{"compound": "Ca2PdGa7", "space_group": "P-4m2", "method": "DFT-r2SCAN", "number of electrons in occupied 4d states per Pd atom": 9.3, "Pd 4d-band center vs. EF (occupied states) [eV]": -3.22, "number of electrons in occupied 4s states per Ga atom": 1.1, "Ga 4s-band center vs. EF (occupied states) [eV]": -6.80, "number of electrons in occupied 4p states per Ga atom": 2.4, "Ga 4p-band center vs. EF (occupied states) [eV]": -3.42}
{"compound": "Mo2TlO2Cl7", "space_group": "Pmmn", "method": "r2SCAN+U+rVV10", "number of electrons in occupied 6s states per Tl atom": 2.0, "centroid of the occupied Tl 6s PDOS (E_VBM = 0) [eV]": -2.95, "number of electrons in occupied 6p states per Tl atom": 0.5, "centroid of the occupied Tl 6p PDOS (E_VBM = 0) [eV]": -2.35, "number of electrons in occupied 4d states per Mo atom": 3.8, "centroid of the occupied Mo 4d PDOS (E_VBM = 0) [eV]": -4.05}
{"compound": "RhCoAs6", "space_group": "C2/m", "method": "DFT-r2SCAN", "number of electrons in occupied 4p states per As atom": 3.3, "As 4p-band center vs. EF (occupied states) [eV]": -4.15}
{"compound": "Pd6Ba2GeB", "space_group": "R-3m", "method": "DFT-r2SCAN", "number of electrons in occupied 4p states per Ge atom": 3.2, "Ge 4p-band center vs. EF (occupied states) [eV]": -3.02, "number of electrons in occupied 2p states per B atom": 2.5, "B 2p-band center vs. EF (occupied states) [eV]": -3.98}
{"compound": "BaPbBr2F2", "space_group": "P4mm", "method": "DFT-r2SCAN", "number of electrons in occupied 4p states per Br atom": 5.6, "centroid of the occupied Br 4p PDOS (E_VBM = 0) [eV]": -0.82, "number of electrons in occupied 2p states per F atom": 5.7, "centroid of the occupied F 2p PDOS (E_VBM = 0) [eV]": -3.01}
{"compound": "Pd2YGe", "space_group": "Pnma", "method": "DFT-r2SCAN", "number of electrons in occupied 4d states per Y atom": 1.9, "Y 4d-band center vs. EF (occupied states) [eV]": -2.78, "number of electrons in occupied 4d states per Pd atom": 9.3, "Pd 4d-band center vs. EF (occupied states) [eV]": -3.52, "number of electrons in occupied 4s states per Ge atom": 1.3, "Ge 4s-band center vs. EF (occupied states) [eV]": -9.46}
{"compound": "TiZr2Sc3N6", "space_group": "C2/m", "method": "DFT-r2SCAN", "number of electrons in occupied 2p states per N atom": 4.2, "N 2p-band center vs. EF (occupied states) [eV]": -4.66}
{"compound": "MoVP2", "space_group": "Imm2", "method": "DFT-r2SCAN", "number of electrons in occupied 3d states per V atom": 4.1, "V 3d-band center vs. EF (occupied states) [eV]": -2.51, "number of electrons in occupied 4d states per Mo atom": 5.5, "Mo 4d-band center vs. EF (occupied states) [eV]": -3.35, "number of electrons in occupied 3p states per P atom": 3.5, "P 3p-band center vs. EF (occupied states) [eV]": -4.62}
{"compound": "PuCs2O3", "space_group": "Cmc21", "method": "r2SCAN+U", "number of electrons in occupied 2p states per O atom": 4.9, "centroid of the occupied O 2p PDOS (E_VBM = 0) [eV]": -2.08}
{"compound": "MnCd2SbO6", "space_group": "C2/m", "method": "r2SCAN+U", "number of electrons in occupied 4d states per Cd atom": 9.9, "centroid of the occupied Cd 4d PDOS (E_VBM = 0) [eV]": -6.69, "number of electrons in occupied 3d states per Mn atom": 4.9, "centroid of the occupied Mn 3d PDOS (E_VBM = 0) [eV]": -3.36, "number of electrons in occupied 5s states per Sb atom": 0.7, "centroid of the occupied Sb 5s PDOS (E_VBM = 0) [eV]": -8.34}
{"compound": "Zn3Rh2Ca2", "space_group": "C2/m", "method": "DFT-r2SCAN", "number of electrons in occupied 4d states per Rh atom": 9.0, "Rh 4d-band center vs. EF (occupied states) [eV]": -2.10, "number of electrons in occupied 3d states per Zn atom": 10, "Zn 3d-band center vs. EF (occupied states) [eV]": -7.25}
{"compound": "HfP2Se6", "space_group": "Fdd2", "method": "r2SCAN+rVV10", "number of electrons in occupied 5d states per Hf atom": 2.6, "number of electrons in occupied 3p states per P atom": 3.0, "number of electrons in occupied 4p states per Se atom": 4.4, "centroid of the occupied Se 4p PDOS (E_VBM = 0) [eV]": -2.10}
{"compound": "Zr6As2N", "space_group": "C2/m", "method": "DFT-r2SCAN", "number of electrons in occupied 4d states per Zr atom": 3.0, "Zr 4d-band center vs. EF (occupied states) [eV]": -1.99, "number of electrons in occupied 4s states per As atom": 1.5, "As 4s-band center vs. EF (occupied states) [eV]": -11.88, "number of electrons in occupied 4p states per As atom": 3.7, "As 4p-band center vs. EF (occupied states) [eV]": -4.02}
{"compound": "SrY4Se6", "space_group": "Cmcm", "method": "r2SCAN+rVV10", "number of electrons in occupied 4d states per Y atom": 2.0, "number of electrons in occupied 4p states per Se atom": 4.8, "Se 4p-band center vs. EF (occupied states) [eV]": -4.27}
{"compound": "ZrHfSrBaO6", "space_group": "F-43m", "method": "DFT-r2SCAN", "number of electrons in occupied 2p states per O atom": 5.1, "centroid of the occupied O 2p PDOS (E_VBM = 0) [eV]": -1.77}
{"compound": "Ag3Te2Cl2", "space_group": "C2/m", "method": "r2SCAN+rVV10", "number of electrons in occupied 3p states per Cl atom": 5.6, "Cl 3p-band center vs. EF (occupied states) [eV]": -3.87}